NiRuSi₂ in Cm was studied in optB88-vdW (remark: doubtful: it includes the strain energy of another functional's geometry), where its E_f equals -0.37 eV/atom.

LaNbO4 in C2/m was studied in DFT-LDA (remark: doubtful: it includes the strain energy of another functional's geometry), where its E_f equals -3.39 eV/atom.

Ca₆S₅ in C2/m was studied in MACE-MPA-0+D3(BJ) (machine-learned potential), where its E_f equals -2.07 eV/atom.

Zn₂CdCa₂Te₅ in I4̄m2 was studied in r2SCAN meta-GGA, where its E_f equals -0.95 eV/atom.

Ni₃CaSr₂Si₆ in C2/m was studied in r2SCAN meta-GGA, where its E_f equals -0.58 eV/atom.

CuNiMo in I4mm was studied in DFT-LDA, where its E_f equals 0.07 eV/atom.

Rh₂LaSi₂N in I4/mmm was studied in HSE06 hybrid DFT, where its E_f equals -1.33 eV/atom.

Within HSE06 hybrid DFT, ScYF₆ in Fm3̄m is found to have an E_f of -4.28 eV/atom.

TaZrSe₂Te₂ in P3m1 was studied in DFT-LDA, where its E_f equals -0.83 eV/atom.

Within GGA-PBEsol, In₂YKI₅Cl in P1 is found to have an E_f of -1.27 eV/atom.

Within r2SCAN+D3(BJ), Ga₂TeSe in Pm is found to have an E_f of -0.54 eV/atom.

Within HSE06 hybrid DFT, Pb₂BaO₃ in Imma is found to have an E_f of -1.61 eV/atom.

MgCaSe₂ in P4/mmm was studied in MS2 (remark: doubtful: it includes the strain energy of another functional's geometry), where its E_f equals -1.68 eV/atom.

Within HSE06 hybrid DFT, HfIr2Zn in P4/mmm is found to have an E_f of -0.85 eV/atom.

Within HSE06 hybrid DFT, Ga₃InAs₂N₂ in Pm is found to have an E_f of -0.14 eV/atom.

GaPO4 in F-43m was studied in WC, where its E_f equals -1.89 eV/atom. When GaPO4 (trigonal, P3121) is measured, the formation enthalpy is -1413 kJ/mol.